Calculated properties

When dissociative electron ionisation of an isolated CdI molecule (products: Cd, I⁺, 2 e⁻) is calculated with B2GP-PLYP-D3(BJ)//ωB97X-D3(BJ) (remark: not checked against measurements), the 0 K thermochemical threshold energy is 11.25 eV.